Calculated properties

When W₂SSeTe₂ (P3m1) is calculated with r²SCAN+rVV10, the lattice constant a is 3.386 Å and the lattice constant c is 13.57 Å.
We ran r2SCAN on the Fe_{Pt} defect in ScHfPt (Pnma) (1-in-8 replacement) and found that its lattice constant a is 6.628 Å, its lattice constant b is 4.562 Å, its lattice constant c is 8.011 Å, its mean distance from the doped site to its 9 nearest neighbours is 2.839 Å and its change in volume per atom is -1.341 %.